DFT results

When ordered Mg0.5Zn0.5O [No. 156] (uniaxially strained by +1.2% along [0001]) is calculated with rev-vdW-DF2, the uniaxial stress (tension positive) is 1.365 GPa.

When ordered Hg0.5Zn0.5S0.75Se0.25 [No. 156] is calculated with MACE-MPA-0 (machine-learned potential), the G_H is 19.95 GPa, the VRH-averaged elastic modulus E is 53.23 GPa, the c11 is 78.86 GPa, the c12 is 40.87 GPa, the c13 is 35.45 GPa and the c33 is 102.4 GPa.

We ran PBEsol on the platinum sulfide Pt3S4 [No. 227] and found that its min. optical phonon freq. at Γ (imag. as negative) is 84.07 cm^-1.

When VBiS2Se2 [No. 156] is calculated with LDA, the magnetic moment is 0.11 μ_B/atom.

We ran PBE on ordered In0.5Sc0.25Al0.25N [No. 156] and found that its atomic volume is 14.3 A^3/atom.

When ScMgS2I [No. 119] (under biaxial strain of +0.75% in the (001) plane) is calculated with PBEsol, the E(ε) − E(0) is 0.431 meV per atom and the mean in-plane stress σ_∥ (positive = tensile) is 0.384 GPa.

When TiBr2 [Fm-3m] is calculated with r2SCAN+rVV10, the magnetic moment is 0.67 μ_B/atom.

We ran LDA on the niobium titanium oxide Nb3TiO8 [No. 65] and found that its calculated bandgap energy is 0.00 eV.

When rhombohedral MoS2 (under biaxial strain of +2.25% in the (0001) plane) is calculated with GW (G0W0 from PBE), the calculated bandgap energy is 1.01 eV.

We ran PBE on the palladium nickel silicide PdNiSi2 [No. 11] (+4.5% biaxial strain in (001), no Poisson relaxation) and found that its mean NN distance is 2.397 angstrom, its d_min(Pd–first shell) is 2.499 angstrom and its first-shell Pd bond distance (max.) is 2.954 angstrom.

We ran MACE-MPA-0 (machine-learned potential) on Zr3Si2O10 [No. 12] (remark: without LO-TO splitting) and found that its maximum zone-center phonon frequency (no LO-TO splitting) is 934 cm^-1.

When In5GaP3As3 [No. 156] is calculated with rev-vdW-DF2, the atomic volume is 27.1 A^3/atom.